Calculated properties

When Al₂CoRu [P4/mmm, No. 123] is calculated with PBE (remark: doubtful: it includes the strain energy of another functional's geometry), the formation energy is -0.56 eV/atom.
When TeSe [C2, No. 5] is calculated with PBEsol (remark: doubtful: it includes the strain energy of another functional's geometry), the formation energy is 0.02 eV/atom.
We ran PET-OMAD-S+D3(BJ) (machine-learned potential) on SiS₂ [P3₂21, No. 154] and found that its formation energy is -0.68 eV/atom. As measured, SiS2 (Ibam) has a formation enthalpy of -250.6 kJ/mol, or -0.8658 eV/atom (298 K).
When ordered Ta₀.₅Nb₀.₅N [P6̄m2, No. 187] is calculated with PET-OMAD-S (machine-learned potential), the formation energy is -1.36 eV/atom.
When SnSi2N4 [Pm] is calculated with PBEsol, the formation energy is -0.58 eV/atom.
We ran PBEsol on ZnS [P4₂/mnm, No. 136] and found that its formation energy is -0.76 eV/atom. Experimentally, ZnS (zincblende, F-43m) has a formation enthalpy of -206 kJ/mol (298.15 K).
When Na₃PSe₄ [P4̄2₁c, No. 114] is calculated with PBEsol (remark: doubtful: it includes the strain energy of another functional's geometry), the formation energy is -0.74 eV/atom.
We ran PBEsol on K₃SbSe₄ [R3c, No. 161] and found that its formation energy is -0.83 eV/atom.